| Crystal | System | Functional | Remark | Ionization potential [eV] |
|---|---|---|---|---|
| ZrSnS4 | sheet | LDA | - | 6.6 |
| SnSSe | sheet, -1.2% uniaxial strain along a shortest lattice vector | r²SCAN | doubtful | 6.6 |